Computed values

With r²SCAN+rVV10//rev-vdW-DF2, we obtain for cyclo[C(CH2CH3)(SiH3)CHCHCHCH] adsorbed on the mixed Ru/Si-terminated (110) surface of CsCl-type RuSi (remark: the same calculation in rev-vdW-DF2 missed its lab check) a surface binding energy of the adsorbate, Eb (negative if bound) of -2.72 eV and a formation energy w.r.t. CH4(g) + SiH4(g) + H2(g) of 5.44 eV.

Calculations on the etch step CH3Cl(g) → CH3 (on 1 Ge) + Cl (on 1 Ge) (CH3Cl breaking its C-Cl bond) on bare Ge(100), with buckled dimers (p(2×2)) (1.28 nm² cell) with transition-state theory on RPBE//r²SCAN+rVV10 (remark: not checked against measurements) yield a log10(rate/s⁻¹) per free site, from the gas at 1 Torr and 25 °C of -6.6, a log10(rate/s⁻¹) per free site, from the gas at 1 Torr and 250 °C of -2.9 and a log10(rate/s⁻¹) per free site, from the gas at 1 Torr and 600 °C of -0.7.

Calculations on a tungsten atom occupying a gallium lattice site in monoclinic Ga2O3 (charge +2, spin 1/2, on the Ga site with 6 O at a mean 2.00 Å, about Cs symmetry, nucleus: Ga with 4 O at 1.82 to 1.91 Å, 3.51 Å from the atom with the most spin, mean of 2 alike) with DD-PBE0 on HSE06 geometries yield a ⁶⁹Ga quadrupole coupling constant of 25.7 MHz and a N↑ − N↓ in the atom's Voronoi cell of 0.001 electrons.

Calculations on *Ru(CH2CHCHCH2) + *O → *Ru(CH2CHCCH2) + *OH on Ru(10-15) with RPBE//rev-vdW-DF2 yield an Ea relative to separately adsorbed reactants of 2.23 eV.

With r²SCAN+rVV10, we obtain for a free-standing ZrO2 slab (parent phase: polar orthorhombic Pca21, orientation: (101), cation layers: 8) (polar c axis, 37 Å² surface cell with 1 H2O adsorbed per face and 1 H⁺ moved from the P+ face to the P− face) (remark: not checked against measurements) an effective coordination number in cation layer 7, counted from the positively polarized surface of 6.9 and an effective coordination number in cation layer 8, counted from the positively polarized surface of 5.7.

Calculations on H adsorbed on the Co/Si-terminated (100) surface of CoSi with 7.7 preadsorbed O atoms per nm² (A = 1.17 nm²) with rev-vdW-DF2 (remark: this method missed its lab check on clean surfaces; the surface itself rearranges; the layer rearranges into a lower form than its reference; an adsorbed state may be short-lived; the layer has a lower arrangement that the search missed) yield a formation energy with H2(g) as the reference state of -0.51 eV and an adsorption energy penalty vs. the clean surface (positive = weaker binding) of -0.29 eV.

Calculations on the reaction N-H* + SiMe3(NMe2) → N-SiMe3* + HNMe2 (first ligand exchange) on AlN(10-10) with adsorbed NH2 (one per top Al) and H (one per top N) (surface supercell of 0.93 nm²) with transition-state theory on r²SCAN+rVV10 (remark: this method missed its lab check on barriers) yield a log10 of the rate constant in s⁻¹ from the adsorbed state at 100 °C of -11.2, a log10 of the rate constant in s⁻¹ from the adsorbed state at 200 °C of -6.2, a log10 of the rate constant in s⁻¹ from the adsorbed state at 300 °C of -2.9 and a log10 of the rate constant in s⁻¹ from the adsorbed state at 400 °C of -0.5.

Calculations on the surface reaction CH3CHNC(CH3)NC(CH2)CH3* → CH3C(CH2)NC(CH3)NCCH3* + H* on the Ni-terminated δ-Ni2Si(100) surface (axes b < a < c) with harmonic transition-state theory on optB88-vdW//rev-vdW-DF2 (remark: the same calculation in rev-vdW-DF2 missed its lab check on barriers) yield a log10 of the forward rate constant in s⁻¹ at 200 °C of 3.0, a log10 of the forward rate constant in s⁻¹ at 300 °C of 4.9, a log10 of the forward rate constant in s⁻¹ at 400 °C of 6.2, a log10(k_rev/s⁻¹) at 300 °C, per site at unit coverages of 8.5 and a log₁₀ of the surface reaction probability per collision from the gas phase at 300 °C of 0.0.

Calculations on the second intermediate in the aqueous cleavage of the Ga-O bond of [Ga(OH)3-OSi(OH)3]⁻ (a cluster model of a silicate of Ga) by H2O2 (keeping its O-O bond) (3 further explicit waters, etchant at 1 mol/L, a path on which the metal first binds the new group; at this point: with the bond whole and a new group other than water on the metal) with B3LYP-D4/C-PCM yield a gallium–oxygen separation along the bond to the leaving group of 2.273 angstrom.

Calculations on the reaction O-[C4H12NSi]* + RuCp2 → O-Ru(C5H5)* + [C4H12NSi]C5H5 (RuCp2 = bis(cyclopentadienyl)ruthenium) at a full inhibitor layer of bis(dimethylamino)dimethylsilane (bound by SiMe2(NMe2)2 + H* → SiC4H12N* + C2H7N; 2.1 per nm²), less one molecule per cell, on amorphous SiO2 with 4.1 OH per nm² (1.45 nm² cell, gas at 10 Pa) with transition-state theory on optB88-vdW//r²SCAN+rVV10 (remark: not checked against measurements; a higher saddle may lie on the way; from a constrained structure, not a true saddle; one patch of a glass that a learned potential made; the reference layer relaxed to a lower form; the slab has a lower form; with estimated vibrations) yield a decadic logarithm of the rate coefficient in s⁻¹ for reaction out of the adsorbed state at 250 °C of -23.0.

With PBE0-D3(BJ) on r²SCAN+rVV10 geometries, we obtain for the reaction Si-O + H2O → Si-OH + H-O of one molecule with one Si-O bond in amorphous Si4O5N2 (at one 1.62 Å bond picked as typical, with the attacked Si bonded to 3 O and 1 N, and the leaving O to 2 Si at an angle of 124° to the bond) (remark: a learned potential made the glass) a calculated gamma-point energy gap of the simulation cell before exposure to the molecule of 6.73 eV and a calculated Γ-point band gap of the supercell in the pre-reaction complex of 6.64 eV.

With harmonic transition-state theory on r²SCAN+rVV10//rev-vdW-DF2, we obtain for the reaction Rh(C2H4)2(acac)* → Rh(CH3C(O)CHC(CH2)O)(C2H4)2* + H* on Rh(111) precovered with 23.5 B per nm² (1.57 nm² cell, acac: acetylacetonate) (remark: the same calculation in rev-vdW-DF2 missed its lab check on clean surfaces' barriers; an adsorbed state may be short-lived; the layer has a lower arrangement that the search missed; the search may have missed a lower arrangement of the layer; the slab's lower magnetic state isn't used) a log10 of the forward rate constant in s⁻¹ at 200 °C of -0.5, a log10 of the forward rate constant in s⁻¹ at 300 °C of 1.8 and a log10 of the forward rate constant in s⁻¹ at 400 °C of 3.3.